Hf2 Pt2 S3 Se5, ultrathin sheet by BEEF-vdW (remark: doubtful) → electron affinity χ 5.18 eV
Hf1 Mg1 Pd1 Pt1 (F4̄3m), neutral platinum-on-magnesium antisite (Pt(Mg)), 32-atom supercell by mBEEF → near-Fermi-level density of states (DOS, window half-width ≈ 0.4 eV) 0.515 states/eV per atom
Ir1 Ru2 Sc3, (101̄0)-oriented film, t_film ≈ 8 Å, surface ∥ parent {211}_cubic, outermost Ir → Co by HSE06 → magnetic moment per atom 0.12 μ_B/atom
Ag2 As2 Ba1 Ca1 (P3̄m1) by vdW-DF2 → shear modulus (VRH average) 20.58 GPa, Hill-averaged Young's modulus 53.09 GPa, C11 89.68 GPa, C12 39.93 GPa, C13 19.74 GPa
Ba2CN2I2 (C2/m), (010) surface, 7.1 Å film by HISS → calculated direct gap Eg,dir 4.486 eV
Ge1 Ni6 Si7 (Pm) by r2SCAN → ΔHf -0.33 eV/atom
Au1 C1 Rh1 Sr2 (P4/mmm) by PBEsol → compression modulus 70 GPa
Nb1 Ni2 Rh1 (Pmmn), ruthenium substitutional on rhodium (Ru(Rh)), 1-in-8 replacement by r²SCAN+rVV10 → substitution energy 0.46 eV
Ag1 In1 Y4(110) (P4/mmm), 10.0 Å slab by r2SCAN → ⟨dNN⟩ 3.115 angstrom, extent of the slab's atomic coordinates along the surface normal 7.866 angstrom, minimum nearest-neighbour distance 3.010 angstrom
hexagonal zirconium(II) oxide, platinum substitutional on zirconium (Pt(Zr)) (6-fold site), 1-in-27 replacement by HISS → near-Fermi-level density of states (DOS, window half-width ≈ 0.4 eV) 0.142 states/eV per atom
Ba2 Se1 Te1(010) (Pmmn), 10.2 Å slab by GW (G0W0@PBE) → calculated direct gap Eg,dir 3.146 eV
Fe1 Zn1(110) (P4/mmm), 10.7 Å slab by r2SCAN (remark: doubtful: it includes the strain energy of another functional's geometry) → E_surf 1.83 J/m2